Computed values

r2SCAN+rVV10 run on O-covered Mo(110) (0.50 ML, threefold sites, 2×1), surface Mo atom (bonded to O and 10 Mo, and to Cl of the adsorbate; 1.1 Å below the adsorbate-free surface's top heavy atom) beside reacted AlMe2Cl (split into CH3AlCl (on Mo and O) and CH3 (on Mo)), surface coverage 0.89 nm⁻² (remark: other products may be lower) finished: bond length Mo-O = 2.30 Å, shortest bond length Mo-Mo = 2.56 Å, longest bond length Mo-Mo = 3.23 Å, bond length Mo-Cl (to the adsorbate) = 2.78 Å